Cr2TiTa2C5 (R3m) was studied in DFT (PBEsol), where its total magnetic moment per atom equals 0.28 Bohr magnetons per atom. Within DFT-LDA, BaCrS2 (P4/nmm) (+3% biaxial strain parallel to (001)) is found to have a total magnetic moment per atom of 0.97 Bohr magnetons per atom. YCr2AlO6 (R3) was studied in r²SCAN+rVV10, where its total magnetic moment per atom equals 0.60 Bohr magnetons per atom. CrGaF6 (P3) was studied in HSE06 hybrid DFT, where its total magnetic moment per atom equals 0.38 Bohr magnetons per atom. Within BEEF-vdW, SmCo2P2 (I4/mmm) is found to have a total magnetic moment per atom of 1.43 Bohr magnetons per atom. Within BLYP, MnFePtNi (Pmmm) is found to have a total magnetic moment per atom of 0.00 Bohr magnetons per atom. Within HSE06 hybrid DFT, La2Ni3MnSn4 (P-4m2) (remark: not the ground state) is found to have a total magnetic moment per atom of 0.44 Bohr magnetons per atom. Within SCAN+rVV10, MgNi2O3 (Cmmm) is found to have a total magnetic moment per atom of 0.23 Bohr magnetons per atom.